First-principles data

| compound | system | method | remark | result |
|---|---|---|---|---|
| amorphous InGaZnO4 | Zn atom (neighbours O at 1.92, 1.93 and 2.02 Å; H at 1.87 Å; nearest metal Ga at 2.93 Å; 1.87 Å from the defect) at an O vacancy holding one H (charge +1; as H on metal; the missing O was bonded to 2 In and 2 Zn; nearest metals Zn at 1.9 Å, In at 2.0 Å, In at 2.4 Å, Zn at 2.5 Å and Zn at 3.8 Å) | LAK ΔSCF on r2SCAN geometries | not checked against measurements; a learned potential made the glass; without the cell's charged background, about 0.2 eV higher per unit of positive charge | Zn 2p binding energy relative to the average for zinc in the defect-free film 0.20 eV |
| the gas-phase dissociation AlBr3(thf) → AlBr3 + THF | thf: tetrahydrofuran | ωB97M-V//ωB97X-D3(BJ) | not checked against measurements | 0 K bond dissociation energy 1.58 eV |
| monoclinic (P21/c) Hf0.5Zr0.5O2 with La on 12.5% of the cation sites and Nb on 12.5% of the cation sites | stress-free, one quasi-random Hf12Zr12La4Nb4O64 cell | r2SCAN | not checked against measurements | one third of the trace of the optical dielectric tensor 4.83 |
| HfO₂ (polar orthorhombic Pca2₁) doped with Gd on 6.25% of the cation sublattice and charge-balanced by vacancies on 1.56% of O sites | (111) film at -1% biaxial strain, one quasi-random Hf30Gd2O63 cell, single domain, axis 1 the long one and 3 along the polarization as counted from fluorite | PBEsol | not checked against measurements | C11 389 GPa; C22 384 GPa; C33 378 GPa; C23 132 GPa; C13 128 GPa; C12 161 GPa |
| (100)-oriented δ-ZnCl₂ surface | reaction Zn* + 2 Cl* + HNMe2(g) → Zn vacancy + ZnCl(NMe2)(g) + HCl(g) at a top Zn atom (originally bonded to 4 Cl), 1.82 nm² cell | r2SCAN+rVV10 | this method missed its lab check on which materials etch | energy of the overall reaction per atom removed 3.85 eV |
| dissociation of adsorbed Ta(CH₃O)₄ into adsorbed Ta(CH₃O)₃ and CH₃O on the Si-terminated TaSi₂(101̄2) surface | - | r2SCAN+rVV10//rev-vdW-DF2 | this method puts whole depositions too far uphill; the surface itself rearranges | reaction energy with each species adsorbed separately -0.35 eV |
| α-In₂Se₃-type In₂S₃ monolayer | at -1% biaxial strain, uniform polarization reversal at fixed lattice, starting with the fourfold metal below and sixfold above, s is the path length over all atoms | r2SCAN+rVV10 | not checked against measurements | energy relative to the start at s = 5.61 Å 0 meV per 5-atom cell |
| gas-phase reaction Zn(Me-amd)2 → Zn(Me-amd) + Me-amd | Me-amd: N,N'-dimethylacetamidinato | ωB97M-V//PBE0-D3(BJ) | not checked against measurements; unsure, as CCSD(T) disagrees | bond dissociation enthalpy, ΔH_298 357.8 kJ/mol; Gibbs free energy of reaction at 298 K and 1 bar 301 kJ/mol; Gibbs free energy of reaction at 500 K and 1 bar 259 kJ/mol; Gibbs free energy of reaction at 700 K and 1 bar 217 kJ/mol |